First-principles data

C<sub>10</sub>H<sub>12</sub>CuN<sub>6</sub>S<sub>2</sub> [P2<sub>1</sub>/c, No. 14] was studied in r²SCAN+rVV10 shifted to the HSE06 gap, where its n at 589 nm along the indicatrix axis 33° from the crystallographic c axis equals 1.68, its b-axis refractive index at 589 nm equals 1.69 and its n(589 nm) at 29° from the a axis equals 1.98.
Within r²SCAN+U+rVV10 shifted to the HSE06 gap, the rubidium potassium chromium chloride Rb<sub>3</sub>KCr<sub>2</sub>Cl<sub>9</sub> [P-3m1, No. 164] is found to have an index of refraction at 589 nm for light polarized perpendicular to the c-axis of 1.49 and a c-axis refractive index at 589 nm of 1.42.
Within r²SCAN+rVV10 shifted to the HSE06 gap, the potassium cadmium zinc chloride K<sub>2</sub>CdZnCl<sub>6</sub> [R-3, No. 148] is found to have an index of refraction at 589 nm for light polarized perpendicular to the c-axis of 1.82 and a c-axis refractive index at 589 nm of 1.81.
the indium niobium oxide InNbO<sub>4</sub> [Cmcm, No. 63] was studied in r²SCAN shifted to the HSE06 gap, where its refractive index for 589 nm light polarised parallel to the a-axis equals 1.90, its b-axis refractive index at 589 nm equals 1.96 and its c-axis refractive index at 589 nm equals 1.99.
Within r²SCAN+rVV10 shifted to the HSE06 gap, the rubidium yttrium neptunium selenide Rb<sub>3</sub>YNp<sub>2</sub>Se<sub>6</sub> [C2/m, No. 12] is found to have a n (λ = 589 nm, E nearly ⊥ ab) of 2.31, a n(589 nm) at 5° from the a axis of 2.70 and a b-axis refractive index at 589 nm of 3.05.
Na2SrPuF8 [I-4m2] was studied in r²SCAN shifted to the HSE06 gap, where its index of refraction at 589 nm for light polarized perpendicular to the c-axis equals 1.50 and its c-axis refractive index at 589 nm equals 1.51.
Within r²SCAN shifted to the HSE06 gap, the silver copper fluoride AgCuF<sub>3</sub> [C2/m, No. 12] is found to have a n(589 nm) at 30° from the a axis of 1.70, a n at 589 nm along the indicatrix axis 16° from the crystallographic c axis of 1.87 and a b-axis refractive index at 589 nm of 1.93.
Within r²SCAN+rVV10 shifted to the HSE06 gap, K₃Nd₂Se₆Sm [C2/m, monoclinic] is found to have a refractive index n for 589 nm light polarised normal to (001) of 2.32, a b-axis refractive index at 589 nm of 2.52 and a refractive index for 589 nm light polarised parallel to the a-axis of 2.52.
Within r²SCAN shifted to the HSE06 gap+SOC, Pb3TeO4I2 [Amm2] is found to have a refractive index for 589 nm light polarised parallel to the a-axis of 2.80, a b-axis refractive index at 589 nm of 2.78 and a c-axis refractive index at 589 nm of 2.59.
Within r²SCAN shifted to the HSE06 gap, the sodium technetium oxide Na<sub>5</sub>TcO<sub>6</sub> [C2/m, No. 12] is found to have a n at 589 nm along the indicatrix axis 52° from the crystallographic c axis of 2.41, a b-axis refractive index at 589 nm of 2.43 and a n(589 nm) at 31° from the a axis of 2.46.
CaFeAsF [P4/nmm, No. 129] was studied in r²SCAN shifted to the HSE06 gap, where its index of refraction at 589 nm for light polarized perpendicular to the c-axis equals 4.44 and its c-axis refractive index at 589 nm equals 2.95.
Within r²SCAN+rVV10 shifted to the HSE06 gap, AuOsBr6 [C2/m] is found to have a refractive index for 589 nm light polarised at an angle of 26° to the b-axis of 2.07, a n at 589 nm along the indicatrix axis 59° from the crystallographic c axis of 2.44 and a n(589 nm) at 30° from the a axis of 3.44.
C<sub>14</sub>H<sub>14</sub>CuN<sub>4</sub>O<sub>8</sub> [P-1, No. 2] was studied in r²SCAN+rVV10 shifted to the HSE06 gap, where its RI (λ = 589 nm, close to the ac-plane normal) equals 1.60, its n(589 nm) at 13° from the a axis equals 1.72 and its n at 589 nm along the indicatrix axis 19° from the crystallographic c axis equals 1.83.
Within r²SCAN+rVV10 shifted to the HSE06 gap, the cesium yttrium zirconium selenide Cs<sub>2</sub>Y<sub>2</sub>ZrSe<sub>6</sub> [C2/m, No. 12] is found to have a refractive index n for 589 nm light polarised normal to (001) of 2.40, a refractive index for 589 nm light polarised parallel to the a-axis of 2.66 and a b-axis refractive index at 589 nm of 2.67.
K<sub>3</sub>NpO<sub>4</sub>(OH)<sub>2</sub> [Pccn, No. 56] was studied in r²SCAN shifted to the HSE06 gap, where its refractive index for 589 nm light polarised parallel to the a-axis equals 1.78, its b-axis refractive index at 589 nm equals 1.83 and its c-axis refractive index at 589 nm equals 1.72.
Within r²SCAN+rVV10 shifted to the HSE06 gap, TlUTe<sub>2</sub>Cl [P2<sub>1</sub>/m, No. 11] is found to have a 589 nm index of refraction with vibration direction approximately normal to (100) of 2.59, a b-axis refractive index at 589 nm of 3.05 and a n at 589 nm along the indicatrix axis 5° from the crystallographic c axis of 3.03.
the gold rhodium sulfide AuRhS<sub>2</sub> [P2/c, No. 13] was studied in r²SCAN shifted to the HSE06 gap, where its n(589 nm) at 36° from the a axis equals 4.18, its b-axis refractive index at 589 nm equals 4.50 and its n at 589 nm along the indicatrix axis 45° from the crystallographic c axis equals 5.20.
CaGe<sub>3</sub>Se<sub>4</sub> [Pm, No. 6] was studied in r²SCAN+rVV10 shifted to the HSE06 gap, where its n at 589 nm along the indicatrix axis 15° from the crystallographic c axis equals 4.32, its n(589 nm) at 14° from the a axis equals 4.68 and its b-axis refractive index at 589 nm equals 5.09.
the strontium silver bismuth sulfide Sr<sub>2</sub>AgBiS<sub>4</sub> [P2/m, No. 10] was studied in r²SCAN shifted to the HSE06 gap+SOC, where its n(589 nm) at 43° from the a axis equals 2.85, its b-axis refractive index at 589 nm equals 3.00 and its n at 589 nm along the indicatrix axis 23° from the crystallographic c axis equals 3.17.
the Zr-Pt-Ga-Bi compound Zr<sub>2</sub>Pt<sub>2</sub>GaBi [I-42d, No. 122] was studied in r²SCAN shifted to the HSE06 gap, where its index of refraction at 589 nm for light polarized perpendicular to the c-axis equals 5.71 and its c-axis refractive index at 589 nm equals 5.94.
the rubidium lanthanum neodymium oxide Rb<sub>3</sub>La<sub>2</sub>NdO<sub>6</sub> [C2/m, No. 12] was studied in r²SCAN shifted to the HSE06 gap, where its refractive index n for 589 nm light polarised normal to (001) equals 1.83, its b-axis refractive index at 589 nm equals 1.91 and its refractive index for 589 nm light polarised parallel to the a-axis equals 1.91.
the cesium lithium osmium chloride CsLi<sub>2</sub>OsCl<sub>8</sub> [P-1, No. 2] was studied in r²SCAN+rVV10 shifted to the HSE06 gap, where its n at 589 nm along the indicatrix axis 30° from the crystallographic c axis equals 1.77, its n(589 nm) at 42° from the a axis equals 2.16 and its refractive index for 589 nm light polarised at an angle of 49° to the b-axis equals 2.62.
the yttrium nickel cobalt oxide Y<sub>2</sub>NiCoO<sub>6</sub> [R-3, No. 148] was studied in r²SCAN+U shifted to the HSE06 gap, where its index of refraction at 589 nm for light polarized perpendicular to the c-axis equals 3.90 and its c-axis refractive index at 589 nm equals 3.85.
the cesium copper neptunium sulfide CsCuNpS<sub>3</sub> [Cmcm, No. 63] was studied in r²SCAN+rVV10 shifted to the HSE06 gap, where its refractive index for 589 nm light polarised parallel to the a-axis equals 2.94, its b-axis refractive index at 589 nm equals 2.30 and its c-axis refractive index at 589 nm equals 2.99.
Within r²SCAN shifted to the HSE06 gap, Li5AlS4 [P21/m] is found to have a n at 589 nm along the indicatrix axis 3° from the crystallographic c axis of 2.07, a b-axis refractive index at 589 nm of 2.07 and a 589 nm index of refraction with vibration direction approximately normal to (100) of 2.11.
Within r²SCAN shifted to the HSE06 gap, CsPb(BF<sub>4</sub>)Cl<sub>2</sub> [P-4m2, No. 115] is found to have an index of refraction at 589 nm for light polarized perpendicular to the c-axis of 1.79 and a c-axis refractive index at 589 nm of 1.62.
α-NaFeO<sub>2</sub> was studied in r²SCAN+U shifted to the HSE06 gap, where its index of refraction at 589 nm for light polarized perpendicular to the c-axis equals 2.14 and its c-axis refractive index at 589 nm equals 1.91.
the cerium bismuth bromide CeBiBr<sub>6</sub> [C2/m, No. 12] was studied in r²SCAN+rVV10 shifted to the HSE06 gap, where its b-axis refractive index at 589 nm equals 1.89, its n(589 nm) at 47° from the a axis equals 1.96 and its n at 589 nm along the indicatrix axis 29° from the crystallographic c axis equals 1.96.
NiV2(NH3)2O6 [Pnma] was studied in r²SCAN+U shifted to the HSE06 gap, where its refractive index for 589 nm light polarised parallel to the a-axis equals 1.83, its b-axis refractive index at 589 nm equals 2.05 and its c-axis refractive index at 589 nm equals 1.99.
the potassium thallium gallium oxide K<sub>2</sub>TlGaO<sub>4</sub> [I-4, No. 82] was studied in r²SCAN shifted to the HSE06 gap, where its index of refraction at 589 nm for light polarized perpendicular to the c-axis equals 1.99 and its c-axis refractive index at 589 nm equals 1.94.
RbLiZnTe2 [I-4m2] was studied in r²SCAN+rVV10 shifted to the HSE06 gap, where its index of refraction at 589 nm for light polarized perpendicular to the c-axis equals 2.60 and its c-axis refractive index at 589 nm equals 2.56.
Within r²SCAN+rVV10 shifted to the HSE06 gap, SnCl<sub>4</sub>·8H<sub>2</sub>O [C2/c, No. 15] is found to have a b-axis refractive index at 589 nm of 1.59, a n at 589 nm along the indicatrix axis 16° from the crystallographic c axis of 1.60 and a n(589 nm) at 15° from the a axis of 1.62.